Task: estimate the r2SCAN+rVV10 result for a surface Ru atom (bonded to 9 Ru, and to 2 C and 2 Co of the adsorbate; 0.2 Å above the adsorbate-free surface's top heavy atom) beside intact adsorbed dicobalt hexacarbonyl tert-butylacetylene on bare Ru(0001) (coverage 0.63 per nm²) (remark: partly dissociated, with a bond stretched by over 18%).
Answer: min. Ru-Ru bond distance 2.70 Å, upper end of the Ru–Ru bond-length range 2.77 Å, interatomic distance of the Ru-C bond (substrate to adsorbate) 2.16 Å and interatomic distance of the Ru-Co bond (substrate to adsorbate) 2.63 Å